First-principles data

Crystal; Symmetry; System; Functional; Remark; Configurational energy relative to the ordered R32 structure containing 75% unlike pairs [meV atom⁻¹]
scandium orthoaluminate (ScAlO3); R3; R3 configuration, 50% heteroatomic pairs; DFT-PBE; doubtful: it includes the strain energy of another functional's geometry; -8.021
GaAlO3; R32; R32 configuration, 12% heteroatomic pairs; DFT (LDA); doubtful: it includes the strain energy of another functional's geometry; 0.863